DFT results

r2SCAN+rVV10 shifted to the HSE06 gap run on Rb₂LiPa₂Se₆ (C2/m) finished: refractive index n_b at 589 nm = 2.13, refractive index (589 nm, nearly ⊥ ab plane) = 2.32, n(589 nm) at 3° from the a axis = 2.59
r2SCAN+rVV10 shifted to the HSE06 gap run on C₁₀H₁₂O₄N₂ (P1̄) finished: refractive index n for 589 nm light polarised at 40° to the c axis = 1.52, n(589 nm) at 44° from the a axis = 1.83, refractive index at 589 nm in a direction 36° from the b axis = 1.86
r2SCAN+U shifted to the HSE06 gap run on CsBa₂MoF₈ (P2/m) finished: n(589 nm) at 25° from the a axis = 1.56, refractive index n for 589 nm light polarised at 34° to the c axis = 1.59, refractive index n_b at 589 nm = 1.60
r2SCAN shifted to the HSE06 gap with spin–orbit coupling run on Ag₃BiSb₂S₆ (P1̄) finished: refractive index (589 nm, nearly ⊥ bc plane) = 3.83, refractive index n for 589 nm light polarised at 37° to the c axis = 3.95, refractive index at 589 nm in a direction 47° from the b axis = 4.22
r2SCAN shifted to the HSE06 gap run on La₂MgGeO₆ (R3̄) finished: ordinary index n_o at 589 nm (E ⊥ c) = 2.06, refractive index at 589 nm for light polarized along c = 2.02
r2SCAN+U shifted to the HSE06 gap run on Li2FeF6 (P42/mnm) finished: ordinary index n_o at 589 nm (E ⊥ c) = 1.67, refractive index at 589 nm for light polarized along c = 1.84
r2SCAN shifted to the HSE06 gap run on Ba₂(HF)₃(AsF₆)(BF₄)₂F (P6₃/mmc) finished: ordinary index n_o at 589 nm (E ⊥ c) = 1.38, refractive index at 589 nm for light polarized along c = 1.37
r2SCAN shifted to the HSE06 gap run on Na₈CmSi₆O₁₈ (R3̄m) finished: ordinary index n_o at 589 nm (E ⊥ c) = 2.35, refractive index at 589 nm for light polarized along c = 1.79
r2SCAN+rVV10 shifted to the HSE06 gap run on In₄AtBr₃ (Cmmm) finished: refractive index at 589 nm for light polarized along a = 2.99, refractive index n_b at 589 nm = 3.00, refractive index at 589 nm for light polarized along c = 3.03
r2SCAN+rVV10 shifted to the HSE06 gap run on Sr2ZnSbAs (Cmc21) finished: refractive index at 589 nm for light polarized along a = 4.18, refractive index n_b at 589 nm = 3.66, refractive index at 589 nm for light polarized along c = 3.74
r2SCAN+rVV10 shifted to the HSE06 gap run on C₁₁H₉Cl₂N₃O (P1̄) finished: refractive index at 589 nm in a direction 13° from the b axis = 1.67, refractive index n for 589 nm light polarised at 46° to the c axis = 1.91, n(589 nm) at 35° from the a axis = 1.99
r2SCAN+rVV10 shifted to the HSE06 gap run on Hg₃SiTe₂F₆ (C2/m) finished: n(589 nm) at 19° from the a axis = 2.33, refractive index n_b at 589 nm = 2.60, refractive index n for 589 nm light polarised at 29° to the c axis = 2.69
r2SCAN shifted to the HSE06 gap with spin–orbit coupling run on CsAtF₂ (R3̄m) finished: ordinary index n_o at 589 nm (E ⊥ c) = 1.60, refractive index at 589 nm for light polarized along c = 1.72
r2SCAN shifted to the HSE06 gap run on SrAg₂O₂ (I4₁/amd) finished: ordinary index n_o at 589 nm (E ⊥ c) = 2.41, refractive index at 589 nm for light polarized along c = 2.33
r2SCAN+rVV10 shifted to the HSE06 gap run on C₂₀H₁₂Cl₄N₂O₂ (P1̄) finished: n(589 nm) at 23° from the a axis = 1.59, refractive index at 589 nm in a direction 24° from the b axis = 1.94, refractive index n for 589 nm light polarised at 44° to the c axis = 2.15
r2SCAN shifted to the HSE06 gap run on CaCu2SiSe4 (I-42m) finished: ordinary index n_o at 589 nm (E ⊥ c) = 2.77, refractive index at 589 nm for light polarized along c = 2.70
r2SCAN shifted to the HSE06 gap run on CsRbK₂Sb₂O₅ (Cm) finished: n(589 nm) at 18° from the a axis = 1.78, refractive index n for 589 nm light polarised at 27° to the c axis = 1.86, refractive index n_b at 589 nm = 1.86
r2SCAN shifted to the HSE06 gap run on TlGd(SeO4)2 (P-3m1) finished: ordinary index n_o at 589 nm (E ⊥ c) = 1.72, refractive index at 589 nm for light polarized along c = 1.76
r2SCAN+rVV10 shifted to the HSE06 gap run on La₂SeS₂ (Cmc2₁) finished: refractive index at 589 nm for light polarized along a = 2.88, refractive index n_b at 589 nm = 3.12, refractive index at 589 nm for light polarized along c = 2.97
r2SCAN shifted to the HSE06 gap run on K₃PrSb₂O₆ (P3̄m1) finished: ordinary index n_o at 589 nm (E ⊥ c) = 1.94, refractive index at 589 nm for light polarized along c = 1.85
r2SCAN+U shifted to the HSE06 gap run on NaTiO₂ (C2/m) finished: refractive index (589 nm, nearly ⊥ ab plane) = 1.90, n(589 nm) at 8° from the a axis = 2.14, refractive index n_b at 589 nm = 2.27
r2SCAN shifted to the HSE06 gap run on ZnBeS₂ (P3m1) finished: ordinary index n_o at 589 nm (E ⊥ c) = 2.30, refractive index at 589 nm for light polarized along c = 2.36
r2SCAN+U+rVV10 shifted to the HSE06 gap run on Cs₂KTiBr₆ (Immm) finished: refractive index at 589 nm for light polarized along a = 1.83, refractive index n_b at 589 nm = 1.82, refractive index at 589 nm for light polarized along c = 1.81
r2SCAN+rVV10 shifted to the HSE06 gap run on Ba₂PaBr₈ (C2/m) finished: refractive index n_b at 589 nm = 1.74, n(589 nm) at 29° from the a axis = 1.75, refractive index n for 589 nm light polarised at 25° to the c axis = 1.78